Calculated properties

formula; case; method; remark; result
α-cristobalite SiO2(101) with 4.9 single silanols per nm²; "N atom (in C6H20HfN3O3Sn; bonded to 2 C and Hf; one of 2 alike) of the adsorbed product of the step Sn-O-H* + Hf(NMe2)4 → Sn-O-Hf(NMe2)3* + HNMe2 (earlier: SnCl4 binds at O-H and loses Cl as HCl, then H2O replaces the grafted group's Cl with OH, releasing HCl (three times)), coverage 0.61 per nm²"; HSE06 ΔSCF on r²SCAN+rVV10 geometries; "not checked against measurements; the product may have lower forms"; core-level shift (CLS) of N 1s referenced to the N atom with 2 C and one Hf as nearest neighbors in an isolated Hf(NMe2)4 molecule 0.33 eV
beta-Si₃N₄; hydrogen interstitial defect paired with an aluminum-for-silicon substitution, charge 0, atom: N with 1 H at 1.06 Å, 2 Si at 1.78 Å and 1 Al at 1.92 Å, 1.1 Å from the defect; PBEsol ΔSCF on r²SCAN geometries; such values missed their lab check; "N 1s XPS chemical shift vs. the equivalent site in the defect-free crystal 1.07 eV; N 1s XPS chemical shift vs. the mean of all nitrogen sites in the defect-free crystal 0.78 eV"